Simulation summary

| crystal | symmetry | functional | energy of formation [eV per atom] |
|---|---|---|---|
| Lu2MgO6Si | I4/m | MACE-MPA-0 (machine-learned potential) | -3.2 |